Within r2SCAN, HgMg₃S₂Te₂ (space group P3m1, no. 156) is found to have an average electron effective mass of 0.17 m_e.
lithium barium phosphide (Li₄BaP₂) (space group R3̄m, no. 166) was studied in MVS, where its average electron effective mass equals 0.47 m_e.
rubidium potassium gold phosphide (RbK₄AuP₂) (space group R3̄m, no. 166) was studied in r2SCAN, where its average electron effective mass equals 0.29 m_e.
Within PBEsol, lutetium hafnium tantalum oxide (LuHfTaO₆) (space group P4₂nm, no. 102) is found to have an average electron effective mass of 1.52 m_e.
Ba₃O₂Te (space group P3̄m1, no. 164) was studied in TASK, where its average electron effective mass equals 0.47 m_e.
Mg5S3Te2 (space group Imm2) was studied in PBEsol+D3(BJ), where its average electron effective mass equals 0.21 m_e.
Within LDA, Hf₄ZrS₅Se₅ (space group P3m1, no. 156) (remark: doubtful: the gap is so narrow that the bands may be inverted) is found to have an average electron effective mass of 0.54 m_e.
In2Al3P4Sb (space group R3m) was studied in r2SCAN (remark: doubtful), where its average electron effective mass equals 0.36 m_e.
Within rVV10, Zr2PbGeS6Se2 (space group Cm) is found to have an average electron effective mass of 0.57 m_e.
Within r²SCAN+D3(BJ), Si₃GeS₄ (space group Cm, no. 8) (remark: doubtful: the gap is so narrow that the bands may be inverted) is found to have an average electron effective mass of 0.26 m_e.
Tl3SbSe3 (space group R3m) was studied in LDA, where its average electron effective mass equals 0.23 m_e.
Within HISS, rhodium aluminum fluoride (RhAlF₆) (space group R3̄, no. 148) is found to have an average electron effective mass of 2.69 m_e.
silver scandium aluminum oxide (Ag₂ScAlO₄) (space group P6̄m2, no. 187) (superlattice with 2/2 periodicity) was studied in r2SCAN, where its average electron effective mass equals 0.53 m_e.
rubidium gold iodide (Rb₂AuI) (space group R3̄m, no. 166) was studied in SG4 (remark: doubtful), where its average electron effective mass equals 0.51 m_e.
CsSnTeS2 (space group P1) was studied in PBEsol, where its average electron effective mass equals 0.73 m_e.
cadmium zinc oxide (CdZn₃O₄) (space group P4̄m2, no. 115) was studied in SCAN, where its average electron effective mass equals 0.12 m_e.